DFT results

Within r²SCAN, V(Ga)× in triclinic Ga₂₉Mn₆ (space group P1̄, triclinic) (2i, frac. coords. 0.05 0.9 0.02, μ_Ga at the Ga-rich limit) is found to have an unrelaxed E_form of 0.92 eV and a change in total magnetic moment of 0.1 μB. A neutral Ta vacancy in η-Ta2N3 (space group Pnma) (site 4c at 0.02 0.25 0.19, Ta-rich) was studied in r²SCAN (remark: Another defect let the crystal relax to a form that is 3 meV per atom lower, so the crystal may be unstable, though in a metal so small a gain may come from the sampling of k-points), where its unrelaxed E_form equals 7.14 eV and its change in total magnetic moment equals 0.0 μB. Within r²SCAN, V(Fe)× in orthorhombic Fe₃Sr₂O₃Se₂ (space group Pbam, orthorhombic) (under Fe-rich growth conditions, 2a site at x = 0, y = 0, z = 0) is found to have an unrelaxed E_form of 1.06 eV and a change in total magnetic moment of 4 μB. Within r²SCAN, a neutral Sr vacancy in SrNb2O4 (space group Pbcm) (Sr-rich) is found to have an unrelaxed E_form of 4.20 eV and a change in total magnetic moment of 0.0 μB.